{"compound": "pristine copper (111) substrate", "system": "surface Cu atom (bonded to 9 Cu, and to Cl and Ta of the adsorbate; 0.1 Å above the adsorbate-free surface's top heavy atom) beside intact adsorbed TaCl5, coverage 1.14 per nm²", "method": "r2SCAN ΔSCF on r2SCAN+rVV10 geometries", "remark": "its lab check passed, but had no case like this", "core-level Cu 2p3/2 binding energy (from the Fermi level, calibrated to one measured line) [eV]": 932.79, "core-level Cu 2p3/2 binding-energy shift (relative to the substrate's own line) [eV]": -0.01, "initial-state part of the Cu 2p3/2 shift (relative to the substrate's own line) [eV]": 0.01, "final-state (screening) part of the Cu 2p3/2 shift (relative to the substrate's own line) [eV]": -0.02}